Relaxed structures from a DFT study of Ti on Ga's site at the As core of the 30° Shockley partial in GaAs (F-43m)

They can include metastable forms and reference structures, such as a clean host or a free molecule. Learned potentials proposed many of the starting structures, and made any amorphous part.

The defect in the dipole's cell (As288Ga287Ti, charge -3, net moment 2 μB), relaxed in r2SCAN:
576
Lattice="21.4436 -19.6645 0.9696 20.3312 19.6645 -0.8532 0 0 16.0337" pbc="T T T"
As 12.502 9.413 -0.364
Ga 28.735 10.253 -0.287
As 17.194 6.128 -0.19
As 24.157 6.128 -0.153
Ga 19.511 6.938 -0.155
Ga 26.463 6.952 -0.205
As 19.49 9.392 -0.163
As 26.437 9.402 -0.207
Ga 14.832 10.218 -0.236
Ga 21.806 10.209 -0.155
As 14.856 12.679 -0.204
Ga 24.218 3.676 -0.102
As 21.809 12.659 -0.115
Ga 17.188 13.488 -0.126
Ga 24.122 13.482 -0.145
As 24.134 15.925 -0.064
As 17.246 15.943 -0.036
Ga 19.578 16.776 -0.003
Ga 12.948 -2.881 0.231
Ga 26.859 -2.859 0.232
Ga 10.71 -6.172 0.422
As 10.682 -3.745 0.387
As 31.641 -3.585 0.394
Ga 31.623 -6.068 0.494
As 8.402 -6.982 0.598
Ga 6.1 -2.89 0.765
Ga 33.998 -2.807 0.865
As 6.11 -0.458 1.032
Ga 3.901 0.414 1.005
As 41.192 -0.426 1.135
Ga 38.916 0.41 1.18
As 4.252 2.865 1.231
As 34.16 -0.365 1.286
Ga 6.649 3.641 1.312
As 6.653 6.118 1.394
Ga 34.492 3.748 1.509
As 34.533 6.189 1.536
Ga 8.995 6.917 1.55
Ga 11.33 10.251 1.615
As 9.338 -0.502 1.7
As 11.409 2.807 1.68
As 32.191 2.997 1.676
As 13.687 6.125 1.714
Ga 29.914 7.011 1.671
As 29.896 9.448 1.692
Ga 13.718 3.658 1.788
Ga 27.68 3.687 1.849
As 27.627 6.142 1.79
Ga 16.01 6.939 1.799
As 16.001 9.4 1.782
As 22.966 9.391 1.845
Ga 18.325 10.212 1.839
Ga 25.277 10.214 1.808
As 25.271 12.66 1.843
As 18.429 2.855 1.897
As 25.384 2.859 1.907
Ga 20.739 3.669 1.912
As 20.681 6.122 1.858
Ga 22.993 6.94 1.852
As 18.342 12.669 1.879
Ga 20.664 13.489 1.901
As 16.255 -0.415 2.047
As 23.221 -0.421 2.039
As 30.042 -0.407 1.952
Ga 11.57 0.355 1.998
Ga 18.551 0.402 2.033
Ga 25.518 0.405 2.004
As 20.709 15.943 1.991
Ga 23.03 16.781 1.972
As 18.73 -16.79 2.218
Ga 21.05 -15.964 2.191
Ga 21.105 -6.142 2.25
As 21.045 -3.688 2.176
Ga 16.386 -2.865 2.18
Ga 23.354 -2.873 2.184
As 21.115 -13.507 2.26
Ga 16.506 -12.668 2.312
Ga 23.442 -12.694 2.276
As 16.509 -10.219 2.326
As 23.458 -10.234 2.294
Ga 18.819 -9.407 2.287
Ga 25.785 -9.424 2.342
As 18.794 -6.955 2.26
As 25.772 -6.964 2.306
Ga 14.15 -6.137 2.318
As 14.095 -3.69 2.251
As 28.052 -3.68 2.28
Ga 30.371 -2.821 2.319
Ga 11.873 -9.399 2.438
As 11.847 -6.953 2.436
Ga 28.096 -6.138 2.377
Ga 9.499 -2.844 2.36
Ga 32.168 0.657 2.378
As 30.454 -10.263 2.484
As 32.793 -6.934 2.535
Ga 7.247 -6.181 2.628
As 7.25 -3.753 2.702
Ga 35.134 -6.15 2.759
As 35.187 -3.691 2.849
Ga 37.545 -2.891 2.948
As 2.801 -0.421 3.018
Ga 7.466 0.363 2.98
Ga 0.532 0.414 3.068
As 37.779 -0.438 3.168
Ga 35.501 0.364 3.256
As 7.779 2.813 3.356
As 35.619 2.852 3.463
Ga 10.156 3.572 3.618
As 10.162 6.068 3.593
Ga 33.381 7.009 3.551
As 12.495 9.404 3.647
Ga 31.087 3.855 3.689
As 31.054 6.269 3.678
Ga 12.487 6.923 3.693
Ga 28.744 10.239 3.722
As 14.923 2.849 3.828
As 28.844 2.866 3.84
As 17.19 6.123 3.819
Ga 26.467 6.957 3.801
As 19.492 9.393 3.845
As 26.438 9.405 3.801
Ga 14.825 10.218 3.775
As 14.847 12.682 3.808
As 21.916 2.852 3.925
Ga 17.24 3.665 3.881
Ga 24.217 3.673 3.904
As 24.162 6.127 3.853
Ga 19.509 6.937 3.854
Ga 21.81 10.213 3.854
As 21.82 12.667 3.893
Ga 17.181 13.488 3.887
Ga 24.136 13.493 3.868
As 24.173 15.945 3.948
As 19.751 -0.418 4.036
As 26.631 -0.422 4.049
Ga 15.034 0.394 4.023
Ga 22.046 0.4 4.027
Ga 28.913 0.384 3.975
As 17.234 15.944 3.985
Ga 19.567 16.774 4.012
As 12.727 -0.432 4.07
As 22.191 -16.787 4.19
Ga 17.583 -15.967 4.239
Ga 24.538 -15.971 4.202
As 17.567 -3.687 4.185
As 24.534 -3.697 4.212
Ga 12.913 -2.873 4.248
Ga 19.867 -2.87 4.164
Ga 26.849 -2.867 4.248
As 17.648 -13.508 4.299
As 24.596 -13.509 4.285
Ga 19.962 -12.69 4.271
As 19.975 -10.232 4.288
Ga 15.351 -9.401 4.336
Ga 22.293 -9.419 4.293
As 15.323 -6.956 4.311
As 22.273 -6.962 4.264
Ga 24.592 -6.151 4.294
Ga 17.626 -6.138 4.259
Ga 26.937 -12.707 4.353
As 13.046 -10.218 4.414
As 26.959 -10.237 4.362
As 29.3 -6.938 4.409
Ga 10.674 -6.107 4.444
As 10.61 -3.646 4.418
As 31.657 -3.583 4.399
Ga 29.292 -9.416 4.462
Ga 31.629 -6.068 4.5
As 8.393 -6.987 4.612
Ga 6.162 -2.897 4.758
Ga 34.036 -2.845 4.859
Ga 32.25 0.653 4.861
As 6.328 -0.443 4.988
Ga 4.045 0.406 5.002
As 41.144 -0.426 5.167
Ga 38.862 0.412 5.224
As 4.245 2.87 5.241
As 34.369 -0.431 5.284
Ga 6.606 3.667 5.334
As 6.649 6.134 5.405
Ga 34.513 3.753 5.481
As 34.541 6.192 5.529
As 32.228 2.978 5.638
Ga 8.995 6.916 5.566
Ga 11.328 10.251 5.625
As 11.388 2.785 5.695
As 13.679 6.111 5.726
Ga 29.908 7.015 5.711
As 29.895 9.448 5.716
Ga 13.711 3.641 5.801
Ga 27.672 3.689 5.826
As 27.622 6.144 5.799
Ga 16.005 6.933 5.807
As 15.999 9.394 5.789
Ga 18.325 10.208 5.846
Ga 25.276 10.21 5.819
As 30.238 -0.35 5.947
As 18.435 2.854 5.902
As 25.377 2.857 5.914
Ga 20.743 3.668 5.919
As 20.683 6.122 5.864
Ga 22.994 6.939 5.857
As 22.965 9.39 5.854
As 18.346 12.664 5.885
As 25.268 12.655 5.859
Ga 20.668 13.488 5.908
As 16.28 -0.42 6.018
Ga 18.571 0.401 6.016
Ga 25.483 0.403 6.036
As 20.72 15.942 5.993
Ga 23.044 16.78 5.98
As 23.198 -0.425 6.054
Ga 11.56 0.344 6.107
As 18.72 -16.788 6.231
Ga 21.045 -15.964 6.205
As 14.102 -3.702 6.241
As 21.042 -3.691 6.183
Ga 16.391 -2.871 6.175
Ga 23.35 -2.877 6.192
As 21.112 -13.506 6.272
Ga 16.512 -12.667 6.314
Ga 23.439 -12.691 6.289
As 16.511 -10.219 6.33
As 23.459 -10.231 6.304
Ga 18.82 -9.408 6.294
As 18.793 -6.956 6.265
As 25.78 -6.957 6.316
Ga 14.155 -6.148 6.316
Ga 21.103 -6.144 6.258
As 28.074 -3.661 6.286
Ga 30.398 -2.784 6.318
Ga 11.879 -9.422 6.425
Ga 25.788 -9.421 6.355
As 11.859 -6.984 6.404
Ga 28.107 -6.125 6.384
As 30.453 -10.265 6.495
As 32.789 -6.934 6.546
Ga 9.533 -2.949 6.547
Ga 7.243 -6.189 6.646
As 7.241 -3.761 6.738
Ga 35.129 -6.149 6.778
As 35.172 -3.689 6.883
Ga 37.524 -2.879 6.967
As 2.856 -0.421 6.984
Ga 0.578 0.412 7.039
Ga 7.392 0.382 7.059
As 9.579 -0.607 7.184
As 37.695 -0.419 7.219
Ga 35.405 0.447 7.342
As 7.762 2.825 7.354
As 35.6 2.905 7.482
Ga 10.156 3.564 7.639
As 10.16 6.061 7.608
Ga 33.381 6.985 7.552
Ga 31.085 3.731 7.676
As 31.074 6.181 7.676
Ga 12.485 6.92 7.704
As 12.494 9.401 7.655
Ga 28.732 10.242 7.734
As 14.941 2.841 7.835
As 28.813 2.886 7.838
As 17.195 6.127 7.826
Ga 26.462 6.946 7.812
As 26.434 9.394 7.811
Ga 14.827 10.211 7.782
As 14.854 12.674 7.813
Ga 28.995 0.442 7.91
As 21.918 2.851 7.935
Ga 17.248 3.671 7.887
Ga 24.219 3.674 7.913
As 24.156 6.125 7.863
Ga 19.513 6.939 7.862
As 19.492 9.394 7.854
Ga 21.809 10.212 7.863
As 21.815 12.665 7.905
Ga 17.187 13.486 7.89
Ga 24.13 13.49 7.881
As 19.746 -0.42 8.04
As 26.696 -0.41 8.027
Ga 15.16 0.388 8.03
Ga 22.036 0.398 8.039
As 17.248 15.942 7.98
As 24.16 15.938 7.965
Ga 19.581 16.775 8.014
As 12.902 -0.448 8.071
As 22.197 -16.788 8.198
Ga 24.538 -15.972 8.224
As 17.566 -3.691 8.188
As 24.54 -3.689 8.218
Ga 19.866 -2.872 8.17
Ga 26.858 -2.859 8.248
Ga 17.584 -15.959 8.255
As 17.644 -13.501 8.311
As 24.597 -13.511 8.294
Ga 19.961 -12.687 8.283
As 19.975 -10.229 8.298
Ga 15.347 -9.413 8.342
Ga 22.294 -9.416 8.304
As 15.322 -6.966 8.315
As 22.275 -6.959 8.272
Ga 17.624 -6.142 8.264
Ga 24.595 -6.147 8.302
Ga 12.958 -2.902 8.26
Ga 26.937 -12.712 8.376
As 13.042 -10.239 8.413
As 26.958 -10.241 8.376
As 29.295 -6.94 8.419
As 31.64 -3.585 8.411
Ga 29.289 -9.418 8.473
Ga 10.734 -6.262 8.46
Ga 31.622 -6.069 8.511
As 10.724 -3.86 8.454
As 8.401 -6.996 8.624
Ga 6.136 -2.876 8.78
Ga 33.997 -2.807 8.881
As 6.216 -0.427 9.037
Ga 3.964 0.403 9.04
As 41.205 -0.427 9.15
Ga 38.925 0.411 9.195
As 34.156 -0.364 9.302
As 4.238 2.863 9.26
Ga 6.616 3.634 9.373
As 6.651 6.111 9.424
Ga 34.491 3.751 9.525
As 34.53 6.192 9.55
Ga 8.992 6.91 9.582
Ga 11.327 10.249 9.632
As 11.42 2.78 9.706
As 32.19 2.997 9.693
As 13.688 6.117 9.733
Ga 29.911 7.001 9.688
As 29.898 9.434 9.71
Ga 13.729 3.65 9.804
As 27.624 6.136 9.807
Ga 16.011 6.938 9.816
As 16.001 9.398 9.799
Ga 25.277 10.213 9.826
As 18.441 2.856 9.91
As 25.382 2.856 9.923
Ga 20.746 3.672 9.926
Ga 27.678 3.682 9.865
As 20.685 6.125 9.873
Ga 22.995 6.941 9.868
As 22.967 9.392 9.863
Ga 18.326 10.212 9.856
As 18.342 12.668 9.896
As 25.274 12.657 9.866
Ga 20.664 13.49 9.92
As 9.514 -0.622 10.017
As 16.334 -0.425 10.045
As 30.039 -0.407 9.969
Ga 18.606 0.404 10.038
Ga 25.515 0.403 10.02
As 20.711 15.943 10.007
Ga 23.033 16.78 9.996
As 23.216 -0.421 10.053
Ga 11.728 0.34 10.068
As 18.732 -16.789 10.237
Ga 21.053 -15.966 10.217
As 21.043 -3.688 10.19
Ga 16.412 -2.876 10.191
Ga 23.353 -2.873 10.199
As 21.115 -13.507 10.28
Ga 16.504 -12.668 10.328
Ga 23.442 -12.696 10.301
As 16.506 -10.219 10.342
As 23.457 -10.235 10.314
Ga 18.816 -9.406 10.303
As 18.791 -6.954 10.274
As 25.77 -6.965 10.326
Ga 14.169 -6.161 10.329
Ga 21.102 -6.141 10.266
As 14.129 -3.714 10.26
As 28.049 -3.68 10.298
Ga 30.369 -2.82 10.336
Ga 11.895 -9.468 10.447
Ga 25.784 -9.427 10.367
As 11.893 -7.048 10.442
Ga 28.094 -6.138 10.395
Ga 32.165 0.658 10.395
As 30.452 -10.268 10.503
Ga 9.575 -3.004 10.458
As 32.792 -6.936 10.551
Ga 7.248 -6.177 10.653
As 7.257 -3.749 10.738
Ga 35.133 -6.151 10.775
As 35.186 -3.692 10.864
Ga 37.544 -2.891 10.963
As 2.834 -0.426 11.039
Ga 7.496 0.305 11.117
Ga 0.56 0.41 11.078
As 37.778 -0.437 11.179
Ga 35.5 0.367 11.269
As 7.805 2.782 11.379
As 35.616 2.857 11.48
As 10.169 6.057 11.613
Ga 33.384 6.998 11.577
Ga 10.177 3.555 11.653
Ga 31.085 3.853 11.708
As 31.054 6.266 11.697
Ga 12.489 6.923 11.71
As 12.496 9.404 11.662
Ga 28.74 10.233 11.738
As 14.947 2.85 11.843
As 17.199 6.129 11.834
Ga 26.466 6.953 11.818
As 26.437 9.399 11.818
Ga 14.825 10.218 11.791
As 14.846 12.683 11.823
As 21.917 2.853 11.943
As 28.841 2.864 11.858
Ga 17.254 3.674 11.895
Ga 24.217 3.672 11.922
As 24.161 6.125 11.87
Ga 19.515 6.941 11.87
As 19.494 9.395 11.861
Ga 21.811 10.215 11.871
As 21.82 12.667 11.911
Ga 17.179 13.488 11.903
Ga 24.135 13.497 11.887
Ga 15.169 0.399 12.021
Ga 22.053 0.4 12.049
Ga 28.909 0.383 11.993
As 17.231 15.944 11.999
As 24.175 15.943 11.966
Ga 19.563 16.775 12.026
As 12.919 -0.441 12.076
As 19.761 -0.417 12.063
As 26.625 -0.422 12.068
As 22.199 -16.789 12.213
Ga 24.547 -15.978 12.248
As 17.576 -3.689 12.207
As 24.53 -3.695 12.23
Ga 19.874 -2.869 12.184
Ga 17.581 -15.965 12.257
As 17.644 -13.506 12.317
As 24.6 -13.514 12.307
Ga 19.959 -12.688 12.29
As 19.971 -10.23 12.307
Ga 22.29 -9.417 12.312
As 15.329 -6.961 12.334
As 22.269 -6.961 12.282
Ga 17.631 -6.139 12.279
Ga 24.589 -6.15 12.312
Ga 12.956 -2.895 12.254
Ga 26.846 -2.867 12.266
Ga 26.944 -12.721 12.392
As 13.052 -10.235 12.447
As 26.96 -10.246 12.384
Ga 15.352 -9.406 12.357
As 29.298 -6.937 12.424
Ga 10.731 -6.238 12.444
As 10.713 -3.828 12.433
As 31.656 -3.583 12.415
Ga 29.29 -9.416 12.48
Ga 31.628 -6.068 12.516
As 8.405 -6.997 12.627
Ga 6.147 -2.838 12.779
Ga 34.036 -2.844 12.874
Ga 32.249 0.653 12.878
Ga 4.083 0.38 13.043
As 6.357 -0.427 13.169
As 41.145 -0.425 13.169
Ga 38.864 0.412 13.232
As 34.369 -0.43 13.298
As 4.271 2.852 13.268
Ga 6.66 3.598 13.405
As 6.664 6.092 13.43
Ga 34.512 3.755 13.504
As 9.532 -0.616 13.632
As 34.539 6.194 13.559
Ga 8.994 6.917 13.579
Ga 11.329 10.252 13.639
As 11.422 2.785 13.724
As 32.227 2.978 13.656
As 13.691 6.121 13.738
Ga 29.907 7.015 13.729
As 29.897 9.447 13.733
Ga 13.723 3.653 13.81
Ga 27.67 3.689 13.845
As 27.621 6.143 13.817
Ga 16.012 6.939 13.822
As 16.003 9.399 13.805
Ga 25.28 10.217 13.834
As 18.438 2.857 13.922
As 25.376 2.857 13.933
Ga 20.745 3.671 13.937
As 20.686 6.125 13.882
Ga 22.997 6.942 13.874
As 22.969 9.393 13.87
Ga 18.327 10.21 13.862
As 18.343 12.665 13.901
As 25.28 12.663 13.871
Ga 20.664 13.487 13.923
As 30.237 -0.35 13.963
Ga 11.677 0.324 14.037
As 20.709 15.94 14.008
Ga 23.028 16.781 13.985
As 16.304 -0.417 14.063
As 23.194 -0.424 14.081
Ga 18.588 0.404 14.052
Ga 25.481 0.403 14.058
As 18.719 -16.788 14.247
Ga 21.044 -15.965 14.223
As 21.04 -3.689 14.206
Ga 16.405 -2.869 14.201
Ga 23.348 -2.875 14.213
As 21.111 -13.506 14.287
Ga 16.51 -12.665 14.335
Ga 23.439 -12.692 14.306
As 23.459 -10.231 14.32
Ga 18.818 -9.405 14.314
As 18.791 -6.954 14.289
As 25.779 -6.956 14.332
Ga 14.162 -6.147 14.34
Ga 21.101 -6.142 14.278
As 14.119 -3.701 14.267
As 28.073 -3.661 14.302
Ga 30.398 -2.784 14.335
As 16.509 -10.216 14.355
Ga 25.788 -9.42 14.37
Ga 28.106 -6.125 14.4
Ga 9.563 -2.901 14.414
As 30.454 -10.264 14.508
Ga 11.886 -9.435 14.465
As 11.874 -7.005 14.453
As 32.789 -6.933 14.562
Ga 7.255 -6.159 14.655
As 7.259 -3.73 14.742
Ga 35.129 -6.148 14.794
As 35.172 -3.688 14.899
Ga 37.524 -2.879 14.983
As 2.817 -0.423 14.99
Ga 0.554 0.414 15.052
As 37.697 -0.419 15.231
Ti 7.933 0.134 15.374
Ga 35.407 0.444 15.357
As 7.843 2.728 15.409
As 35.6 2.902 15.501
As 10.179 6.088 15.613
Ga 33.379 6.995 15.585
Ga 10.158 3.6 15.652
Ga 31.086 3.734 15.694
As 31.074 6.184 15.696
Ga 12.497 6.937 15.714
Ga 28.996 0.443 15.928
As 14.934 2.852 15.852
As 28.814 2.888 15.856
Ga 17.245 3.671 15.904
As 26.698 -0.41 16.045
Ga 15.109 0.399 16.039
As 21.916 2.853 15.955
As 12.839 -0.436 16.087
As 19.736 -0.417 16.082
Ga 22.029 0.4 16.069
As 22.199 -16.788 16.212
Ga 24.547 -15.976 16.23
As 17.562 -3.686 16.22
As 24.541 -3.688 16.236
Ga 19.863 -2.87 16.196
Ga 17.583 -15.96 16.271
As 17.645 -13.502 16.328
As 24.6 -13.512 16.307
Ga 19.96 -12.687 16.298
As 19.976 -10.229 16.315
Ga 22.294 -9.415 16.319
As 15.318 -6.957 16.346
As 22.276 -6.958 16.289
Ga 17.622 -6.137 16.29
Ga 24.596 -6.145 16.317
Ga 26.944 -12.715 16.377
As 26.959 -10.242 16.387
Ga 15.344 -9.405 16.367
As 29.296 -6.939 16.434
As 13.039 -10.226 16.46
Ga 29.29 -9.417 16.486
